Formula  System  Theory  Remark  TS Ir···C distance (bond cleavage) [angstrom]  Transition-state C–O distance for the bond being formed [angstrom]  Imaginary frequency of the transition state (magnitude, rigid slab) [1/cm]  Q_ads^TS (Bader, net) [e]  ΔZPE‡ (forward) [eV]
step Ir(CH2CHCH2)(CO)3* + O* → Ir(CO)3* + CH2CH(CH2)O* on Ir(211) with a preadsorbed O coverage of 7.7 nm⁻²  supercell area of 1.82 nm²  rev-vdW-DF2  an earlier saddle may be higher  3.13  2.00  286  -0.45  -0.05